Simulation summary

| Formula | Space group | Functional | Spectral width of the hyperbolic regime [eV] | Average interband dielectric loss factor ε″ over the 800–2500 nm band |
|---|---|---|---|---|
| MgRh5Al6 | Immm | r²SCAN | 0.00 | 39 |
| MgAu2Bi | P4/mmm | r²SCAN | 0.00 | 25 |
| Cu6AuSi2 | C2/m | r²SCAN | 0.00 | 33 |
| La2MgPd | P4/mmm | r²SCAN | 0.00 | 33 |
| Sr2Au3Sn6 | P-62m | r²SCAN | 0.00 | 41 |
| RhSn | P6/mmm | r²SCAN | 0.91 | 11 |
| SrPdCuSbAs | P4/nmm | r²SCAN | 0.00 | 32 |
| Sr2Pd3Ga4Si | P-4m2 | r²SCAN | 0.00 | 41 |
| SrPd2In2 | P4/nmm | r²SCAN | 0.00 | 40 |
| CaLaAu2 | Amm2 | r²SCAN | 0.00 | 39 |
| YNi5Sb3 | Cmcm | r²SCAN | 0.00 | 35 |
| HfPoS | P3m1 | r2SCAN+rVV10 | 0.15 | 15 |
| ordered Sn2SbTe0.5Se0.5 | Fmm2 | r2SCAN+rVV10 | 0.00 | 46 |
| Ta5W3 | Cmmm | r²SCAN | 0.00 | 18 |
| Sr2Ag3Al | Cm | r²SCAN | 0.00 | 43 |
| La2Ge2Se | R-3m | r2SCAN+rVV10 | 0.00 | 28 |